First-principles data

Crystal & Space group & Theory & Computed smallest direct gap [eV] \\
\hline
Ca₂ZnH₆ & I4/mmm & HSEsol & 3.111 \\